r²SCAN ΔSCF run on a-In–Ga–Zn–O with cation ratio In:Ga:Zn = 1:3:6, O atom (neighbours Ga at 1.81 Å (which has 4 O), Zn at 1.90 Å (4 O), Zn at 1.97 Å (4 O); 2.46 Å from the defect) at an O vacancy (charge 0; the missing O was bonded to 2 Ga and 2 Zn; nearest metals Ga at 1.5 Å, Zn at 1.6 Å, Zn at 2.3 Å, Ga at 2.7 Å and Ga at 3.5 Å) (remark: not checked against measurements; a learned potential made the glass) finished: core-level O 1s binding-energy shift (relative to its element's mean in the defect-free film) = 0.00 eV
HSE06 ΔSCF run on SiO2-covered 4H-SiC(11-20), O atom (bonded to 1 C at 1.42 Å and 1 Si at 1.68 Å with an angle of 116°; 1.4 Å from the defect's centre; 0.4 Å into the amorphous SiO2 from the interface) at a Si vacancy (charge +1; spin moment 1 μB; 0.7 Å into the 4H-SiC from the interface) in a stack (remark: atoms' shifts narrowly missed their lab check; one small model of the interface; the mean of any spin-split line; includes a wider rearrangement of the stack; atoms move off their sites) finished: core-level O 1s binding-energy shift (relative to the same atom without the defect) = 0.86 eV